Relaxed structures from a DFT study of an O vacancy near the interface of nitrided SiO2 on the polar faces of 4H-SiC

They can include metastable forms and reference structures, such as a clean host or a free molecule. Learned potentials proposed many of the starting structures, and made any amorphous part.

A reaction's end (C83H4N13O61Si122, charge +1), relaxed in HSE06:
283
Lattice="11.0972 0 0 -0.4268 11.089 0 -0.4669 -0.38 26.8402" pbc="T T T"
C 7.995 0.712 0.57
C 2.038 2.076 0.744
C 3.294 7.301 0.718
C 0.208 7.957 0.708
C 10.138 2.95 0.83
C 6.342 6.526 0.772
C 1.221 5.069 0.89
N 8.381 8.795 0.915
N 5.413 9.574 0.896
N 10.551 10.979 0.925
N 5.013 1.385 0.955
N 7.103 3.615 1
N 4.202 4.293 1.001
N 9.255 5.833 1.035
N 2.457 10.257 0.97
Si 9.738 1.143 1.333
Si 5.034 7.863 1.311
Si 10.052 9.298 1.322
Si 7.11 10.015 1.279
Si 1.585 0.333 1.382
Si 6.688 1.911 1.378
Si 3.769 2.598 1.391
Si 2.953 5.524 1.449
Si 8.053 7.085 1.425
Si 1.997 8.559 1.357
Si 4.147 10.765 1.389
Si 0.773 3.343 1.453
Si 8.782 4.144 1.459
Si 5.85 4.785 1.46
Si -0.154 6.258 1.492
C 9.691 1.139 3.234
C 5.001 7.779 3.22
C 1.999 8.503 3.249
C 10.133 9.245 3.23
C 7.137 10.035 3.205
C 1.586 0.384 3.269
C 6.719 1.861 3.264
C 3.722 2.597 3.282
C 0.754 3.34 3.316
C 8.839 4.093 3.322
C 5.864 4.834 3.323
C 2.89 5.57 3.315
C -0.113 6.293 3.34
C 7.985 7.063 3.298
C 4.15 10.738 3.272
Si 6.285 0.145 3.893
Si 3.295 0.874 3.906
Si 0.308 1.609 3.899
Si 8.415 2.357 3.904
Si 5.436 3.094 3.914
Si 2.463 3.834 3.928
Si 10.555 4.566 3.938
Si 7.565 5.334 3.936
Si 4.592 6.068 3.919
Si 1.599 6.792 3.922
Si 9.696 7.544 3.919
Si 6.706 8.304 3.874
Si 3.717 9.01 3.878
Si 0.729 9.744 3.887
Si 8.845 10.492 3.86
C 6.285 0.139 5.793
C 3.299 0.873 5.798
C 0.309 1.607 5.789
C 8.421 2.351 5.796
C 5.443 3.094 5.801
C 2.457 3.835 5.809
C 10.558 4.57 5.815
C 7.567 5.327 5.814
C 4.59 6.065 5.804
C 1.597 6.792 5.809
C 9.696 7.539 5.803
C 6.704 8.285 5.781
C 3.72 9.005 5.784
C 0.735 9.737 5.783
C 8.844 10.481 5.765
Si 1.59 0.37 6.399
Si 9.698 1.11 6.397
Si 6.717 1.86 6.42
Si 3.738 2.599 6.412
Si 0.745 3.334 6.41
Si 8.842 4.084 6.408
Si 5.863 4.825 6.422
Si 2.886 5.564 6.415
Si -0.119 6.306 6.41
Si 7.987 7.052 6.42
Si 5.005 7.786 6.419
Si 2.017 8.515 6.422
Si 10.126 9.26 6.413
Si 7.138 10 6.41
Si 4.151 10.729 6.414
C 1.593 0.362 8.281
C 9.7 1.101 8.278
C 6.717 1.86 8.312
C 3.745 2.599 8.291
C 0.746 3.332 8.293
C 8.838 4.086 8.281
C 5.86 4.819 8.311
C 2.89 5.56 8.295
C -0.123 6.308 8.289
C 7.991 7.045 8.315
C 5.005 7.777 8.312
C 2.017 8.511 8.322
C 10.128 9.26 8.309
C 7.138 9.993 8.307
C 4.151 10.725 8.313
Si -0.107 -0.107 8.931
Si 7.997 0.627 8.933
Si 5.009 1.363 8.935
Si 2.046 2.074 8.88
Si 10.102 2.834 8.861
Si 7.142 3.59 8.931
Si 4.158 4.321 8.934
Si 1.174 5.091 8.876
Si 9.276 5.802 8.921
Si 6.283 6.544 8.938
Si 3.301 7.278 8.944
Si 0.302 8.022 8.941
Si 8.422 8.771 8.937
Si 5.432 9.493 8.943
Si 2.442 10.236 8.945
C 2.058 2.06 10.744
C 10.095 2.828 10.712
C 1.178 5.099 10.738
C -0.099 -0.102 10.841
C 8 0.629 10.834
C 5.005 1.359 10.833
C 7.15 3.592 10.827
C 4.165 4.316 10.841
C 9.28 5.795 10.824
C 6.287 6.538 10.837
C 8.425 8.775 10.835
C 5.427 9.479 10.848
C 3.294 7.266 10.854
C 0.291 8.017 10.854
C 2.436 10.231 10.859
Si 0.743 3.325 11.129
Si 9.719 1.137 11.435
Si 6.711 1.868 11.435
Si 8.877 4.057 11.425
Si 2.867 5.525 11.443
Si -0.113 6.27 11.449
Si 8.002 7.042 11.424
Si 1.598 0.39 11.494
Si 3.717 2.591 11.45
Si 5.878 4.814 11.465
Si 5.001 7.746 11.48
Si 2.001 8.501 11.453
Si 10.126 9.278 11.468
Si 7.132 9.997 11.454
Si 4.153 10.721 11.454
C 0.747 3.313 12.854
C 9.737 1.162 13.34
C 6.694 1.88 13.307
C 8.918 4.045 13.347
C 8.011 7.045 13.296
C 7.122 10.005 13.346
C 3.697 2.602 13.363
C 5.917 4.819 13.386
C 2.866 5.471 13.38
C -0.105 6.246 13.403
C 4.985 7.71 13.41
C 1.99 8.488 13.353
C 10.117 9.303 13.39
C 4.147 10.703 13.351
C 1.597 0.406 13.495
Si 6.265 0.16 13.943
Si 0.364 1.835 13.89
Si 8.417 2.352 13.919
Si 2.221 3.717 13.868
Si -0.358 4.371 13.871
Si 7.67 5.314 13.905
Si 1.629 6.709 13.891
Si 9.683 7.572 13.931
Si 3.712 8.975 13.915
Si 3.342 0.88 13.995
Si 5.429 3.117 13.986
Si 4.574 5.948 14.036
Si 6.715 8.258 13.963
Si 8.811 10.55 13.964
Si 0.713 9.737 14.059
C 0.742 3.313 15.173
H 6.735 8.242 15.444
O 7.93 5.423 15.528
H 0.554 7.157 15.462
O 3.638 0.952 15.618
O 8.394 2.191 15.558
O 3.522 8.891 15.559
O 8.556 10.734 15.604
N 6.298 0.416 15.684
N 5.362 3.104 15.749
O 4.49 5.661 15.679
N 9.554 7.721 15.665
N 1.489 6.826 15.769
N 0.741 9.404 15.827
Si 7.92 0.762 16.187
Si 5.047 1.464 16.285
H 0.728 3.303 16.261
Si 2.145 8.491 16.268
Si 8.912 6.311 16.436
Si 4.975 4.489 16.728
Si -0.493 8.567 16.777
O 10.274 5.477 16.853
Si 0.423 6.447 17.313
O 6.069 5.2 17.704
O 8.116 6.85 17.702
O 7.894 0.885 17.763
O 3.881 3.925 17.826
O 2.438 8.331 17.822
O 4.855 1.512 17.894
O 10.042 9.343 18.055
Si 6.806 6.38 18.522
Si 3.924 2.567 18.729
O 1.077 5.843 18.663
O 5.87 7.683 18.718
O 0.158 0.605 18.867
O 2.42 1.985 18.877
Si 7.588 0.327 19.236
Si 2.384 8.884 19.347
O 1.988 10.437 19.272
O 5.919 10.366 19.267
Si 9.998 10.362 19.305
Si 1.638 0.753 19.528
O 8.47 10.589 19.64
Si 5.46 8.873 19.739
O 7.412 5.845 19.911
O 3.86 8.794 19.958
O 7.475 1.648 20.144
O 10.08 6.267 20.145
Si 0.607 6.462 20.125
O 1.292 7.947 20.101
O 4.516 2.733 20.212
O -0.436 9.855 20.708
O 8.886 3.886 20.802
Si 8.75 5.512 20.753
O 1.425 0.894 21.136
O 6.155 8.547 21.144
Si 7.891 2.699 21.31
O 1.164 5.736 21.44
Si 5.08 2.612 21.722
O 6.499 3.393 21.783
Si 0.208 10.771 21.899
O 5.433 1.097 22.185
O 8.539 6.069 22.236
O 7.683 10.431 22.151
O 8.586 1.88 22.522
Si 6.64 9.253 22.5
O 3.973 3.148 22.749
O 10.546 0.217 22.827
O 1.263 9.994 22.841
Si 8.968 0.387 23.029
Si 1.281 5.813 23.052
O 5.393 9.872 23.305
O 7.36 8.154 23.385
O 1.829 4.391 23.538
Si 7.719 6.602 23.5
O 2.332 6.949 23.486
Si 5.304 0.28 23.578
O 6.384 5.714 23.691
O -0.112 6.143 23.776
O 3.747 0.238 23.913
Si 3.18 3.684 24.041
Si 2.051 10.397 24.205
O 8.595 0.034 24.577
O 4.586 7.34 24.698
O 6.141 0.931 24.817
O 4.183 4.707 24.782
Si 5.283 5.882 24.849
O 8.624 6.555 24.816
Si 2.995 7.551 24.822
O 2.568 9.081 24.953
O 2.647 2.563 25.074
Si 10.107 6.07 25.134
O 1.524 0.165 25.171
O -0.038 2.197 25.243
O 8.289 2.382 25.379
Si 7.604 0.893 25.545
O 9.972 4.492 25.499
Si 1.434 1.687 25.713
Si 9.745 2.932 25.858
O 6.101 5.882 26.232
O 2.545 6.734 26.154
O -0.306 7.159 26.155
H 0.791 4.695 26.641
